## tetragonal Na2PTe4Tl (#121)
DFT-LDA results
remark: doubtful: it relaxed to a cell whose proportions differ from the given one's by over 8%
atomic volume: 30.9 Å³/atom

## tetragonal As4BeHgSi2 (#82)
DFT-LDA results
reciprocal of the direction-averaged inverse hole effective mass: 0.146 m_0

## cubic CoSe (cobalt monoselenide) (#225)
DFT-LDA results
computed energy gap: 0.00 eV

## tetragonal Ir2NiPt (#123)
DFT (r2SCAN) results
DOS near EF (about ±0.2 eV): 1.151 states/eV per atom
average electron speed at the Fermi level: 3.937 10⁵ m/s
total-energy difference E − E_I-4m2: 72.44 meV/atom

## tetragonal MnNiZn6 (#139), at 12 GPa
DFT (r2SCAN) results
DOS near EF (about ±0.4 eV): 0.301 states/eV per atom
max. atomic spin moment ms: 2.880 Bohr magnetons

## tetragonal CoCuPt4Ru2 (#123)
PBEsol+DMFT results
maximum dynamically screened moment of a d shell in the paramagnetic state: 1.329 Bohr magnetons
instantaneous d-shell moment (maximum over sites): 1.835 Bohr magnetons
quasiparticle mass enhancement: 2.057

## tetragonal MnNbRh2 (#123)
DFT (PBEsol) results
c13: 197.0 GPa
c33: 296.2 GPa
c44: 119.5 GPa
max. atomic spin moment ms: 3.452 Bohr magnetons
Poisson's ratio (Hill): 0.335
longitudinal sound speed in the polycrystalline material: 5.657 km s⁻¹

## Pb2O3 (P21/c)
SOGGA results
computed energy gap: 1.19 eV

## HfW2O8 (P-3m1), +1% biaxial strain in the (0001) plane
rev-vdW-DF2 results
strain energy: 1.360 meV/atom
average in-plane stress (σxx + σyy)/2 (tensile > 0): 1.079 GPa

## monoclinic In7Pt4Rh2Sn (#6), -1.6% uniaxial strain along [100]
DFT (r2SCAN) results
longest Rh–X distance (X = first-shell neighbor): 2.792 angstrom
average Poisson strain: 0.719 %

## AlCZr2 MAX phase
DFT (PBEsol) results
c33: 235.9 GPa
c44: 93.79 GPa
Poisson's ratio (Hill): 0.205
longitudinal sound speed in the polycrystalline material: 6.947 km s⁻¹
transverse sound velocity vt of the polycrystalline aggregate: 4.231 km s⁻¹
elastic Debye temperature θD: 541.1 K

## Sn2PSe2 (R-3m), -0.8% uniaxial strain along [11-20]
rev-vdW-DF2 results
DOS near EF (about ±0.2 eV): 0.266 states/eV per atom
strain energy: 0.417 meV/atom
uniaxial stress σ (positive in tension): -0.732 GPa